DFT results

Q: What does rVV10 give for CdHg4ZnS6 [#8] (remark: doubtful: it includes the strain energy of another functional's geometry)?
A: The ΔHf is -0.34 eV per atom.

Q: What does PET-OMat-S+D3(BJ) (machine-learned potential) give for Mo4S3Se3Te2 [#156]?
A: The ΔHf is -0.66 eV per atom.

Task: estimate the PBEsol result for ordered SnSe1.5S0.5 [#166].
Answer: ΔHf -0.36 eV per atom

Task: estimate the SCAN result for Pb3Si [#160] (remark: doubtful: it includes the strain energy of another functional's geometry).
Answer: ΔHf 0.27 eV per atom

As measured, GeS (orthorhombic, Pnma) has a formation enthalpy of -69 kJ/mol.
Task: estimate the MACE-MPA-0 (machine-learned potential) result for GeS [Cmcm] (remark: doubtful: it includes the strain energy of another functional's geometry).
Answer: ΔHf -0.21 eV per atom

Task: estimate the PBE result for ordered Si2.5Ge0.5C2 [#8].
Answer: ΔHf 0.18 eV per atom

Measurements on ZrN (Fm-3m) find a formation enthalpy of -87 kcal/mol (298 K).
Task: estimate the rev-vdW-DF2 result for ZrN [#194].
Answer: ΔHf -1.92 eV per atom

Q: What does PBE give for Cu2HgSiS4 [I-4]?
A: The ΔHf is -0.37 eV per atom.

Task: estimate the LDA result for InBNP [#156].
Answer: ΔHf 0.28 eV per atom

Task: estimate the PBE result for Rb2K2Se3S3 [#8].
Answer: ΔHf -0.79 eV per atom

Task: estimate the AM05 result for Ga2AlAs3 [#8] (remark: doubtful: it includes the strain energy of another functional's geometry).
Answer: ΔHf -0.34 eV per atom

Q: What does LDA give for ordered Ni2Ge0.5Si0.5 [#26] (remark: doubtful: it includes the strain energy of another functional's geometry)?
A: The ΔHf is -0.49 eV per atom.